Computed values

When spinel Mg2GeO4 (211) is calculated with DFT-r2SCAN, the γ_surf is 1.90 J/m2. We ran DFT-r2SCAN on the (100) surface of Mn3Fe5 [Cmmm] and found that its γ_surf is 2.14 J/m2.